Computed values

Within r²SCAN+rVV10, PuTlNa2I6 (space group R3) is found to have an absolute value of the spin moment μ_S at the Pu site (SOC included) of 4.76 Bohr magnetons and a total spin mag. moment incl. SO coupling of 4.87 μB per formula unit. BiSn2Sc5 (space group I4/mcm) was studied in r²SCAN, where its absolute value of the spin moment μ_S at the Sc site (SOC included) equals 0.28 Bohr magnetons and its total spin mag. moment incl. SO coupling equals 2.29 μB per formula unit. U2AgNa3Te6 (space group C2/m) was studied in r²SCAN+rVV10, where its absolute value of the spin moment μ_S at the U site (SOC included) equals 2.08 Bohr magnetons. Within r²SCAN+rVV10, HfMnNa2Te4 (space group P2/m) is found to have an absolute value of the spin moment μ_S at the Mn site (SOC included) of 4.44 Bohr magnetons. Co2La2Te (space group P63/mmc) was studied in r²SCAN, where its absolute value of the spin moment μ_S at the La site (SOC included) equals 0.16 Bohr magnetons, its absolute value of the spin moment μ_S at the Co site (SOC included) equals 1.75 Bohr magnetons and its total spin mag. moment incl. SO coupling equals 2.33 μB per formula unit. Within r²SCAN, Ir3RhFe2 (space group Cmcm) is found to have an absolute value of the spin moment μ_S at the Fe site (SOC included) of 3.18 Bohr magnetons and an absolute value of the spin moment μ_S at the Rh site (SOC included) of 0.66 Bohr magnetons. hexagonal Al3Pu was studied in r²SCAN, where its absolute value of the spin moment μ_S at the Pu site (SOC included) equals 4.67 Bohr magnetons. SnMgSc2 (space group P4/mmm) was studied in r²SCAN, where its absolute value of the spin moment μ_S at the Sc site (SOC included) equals 0.43 Bohr magnetons. Within r²SCAN, HgCuLi2F8 (space group C2/m) is found to have an absolute value of the spin moment μ_S at the Hg site (SOC included) of 0.30 Bohr magnetons. Within r²SCAN, AuPd5 (space group C2/m) is found to have an absolute value of the spin moment μ_S at the Pd site (SOC included) of 0.24 Bohr magnetons and a total spin mag. moment incl. SO coupling of 1.17 μB per formula unit. Within r²SCAN+rVV10, KAgPuTeSe2 (space group P21/m) is found to have an absolute value of the spin moment μ_S at the Pu site (SOC included) of 4.18 Bohr magnetons and a total spin mag. moment incl. SO coupling of 4.05 μB per formula unit. Within r²SCAN, Cr2MnTl2Se6 (space group C2/m) is found to have an absolute value of the spin moment μ_S at the Mn site (SOC included) of 3.51 Bohr magnetons, an absolute value of the spin moment μ_S at the Cr site (SOC included) of 2.93 Bohr magnetons and a total spin mag. moment incl. SO coupling of 9.05 μB per formula unit. Within r²SCAN+rVV10, Cu2BiBr6 (space group C2/m) is found to have an absolute value of the spin moment μ_S at the Cu site (SOC included) of 0.30 Bohr magnetons and a total spin mag. moment incl. SO coupling of 0.98 μB per formula unit. PuBa2CsO5 (space group Immm) was studied in r²SCAN+U, where its absolute value of the spin moment μ_S at the Pu site (SOC included) equals 2.60 Bohr magnetons. Within r²SCAN+rVV10, Pu3ThK4S8 (space group R-3m) is found to have an absolute value of the spin moment μ_S at the Pu site (SOC included) of 4.74 Bohr magnetons and a total spin mag. moment incl. SO coupling of 15.54 μB per formula unit. Within r²SCAN, PtIrCo (space group I4mm) is found to have an absolute value of the spin moment μ_S at the Co site (SOC included) of 2.07 Bohr magnetons, an absolute value of the spin moment μ_S at the Ir site (SOC included) of 0.41 Bohr magnetons and an absolute value of the spin moment μ_S at the Pt site (SOC included) of 0.17 Bohr magnetons. Within r²SCAN+U, W2FeLi4SbO12 (space group P1) is found to have an absolute value of the spin moment μ_S at the Fe site (SOC included) of 3.95 Bohr magnetons. CuGdBaTe2Se (space group Cmcm) was studied in r²SCAN+rVV10, where its absolute value of the spin moment μ_S at the Gd site (SOC included) equals 6.97 Bohr magnetons. Within r²SCAN+U, Co3Hg2CeF12 (space group C2/m) is found to have an absolute value of the spin moment μ_S at the Co site (SOC included) of 2.64 Bohr magnetons and a total spin mag. moment incl. SO coupling of 3.00 μB per formula unit. Within r²SCAN, V2Pd5Pt (space group Pbam) is found to have an absolute value of the spin moment μ_S at the V site (SOC included) of 1.79 Bohr magnetons. Within r²SCAN+rVV10, VSnSe4 (space group C2/m) is found to have an absolute value of the spin moment μ_S at the V site (SOC included) of 1.44 Bohr magnetons. CeFeI6 (space group P-31m) was studied in r²SCAN+U+rVV10, where its absolute value of the spin moment μ_S at the Fe site (SOC included) equals 3.65 Bohr magnetons. FeMnAc2O6 (space group Cmmm) was studied in r²SCAN+U, where its absolute value of the spin moment μ_S at the Mn site (SOC included) equals 3.27 Bohr magnetons and its absolute value of the spin moment μ_S at the Fe site (SOC included) equals 3.88 Bohr magnetons. Within r²SCAN+rVV10, ZrU3K4S8 (space group R-3m) is found to have an absolute value of the spin moment μ_S at the U site (SOC included) of 2.33 Bohr magnetons and an absolute value of the spin moment μ_S at the Zr site (SOC included) of 0.54 Bohr magnetons.